Q: What does hybrid DFT (HSE06) give for CaGaGeH [P3m1]?
A: The computed minimum vertical band gap is 1.675 eV.

Q: What does DFT (r2SCAN) give for GaIn$_{4}$P$_{5}$ [I-4, #82]?
A: The computed minimum vertical band gap is 1.230 eV.
Measurements on Ga0.2In0.8P (alloy, F-43m) find a band gap of 1.54 eV (single crystal, 300 K, direct, absorption).

Task: estimate the SOGGA11 result for Sr$_{5}$BaSi$_{2}$O$_{10}$ [Fmm2, #42] (-2.4% biaxial strain in the (001) plane).
Answer: computed minimum vertical band gap 4.402 eV

Q: What does B3LYP give for Rb2MgGeTe4 [I-42m] (+1.6% biaxial strain in the (100) plane)?
A: The computed minimum vertical band gap is 2.115 eV.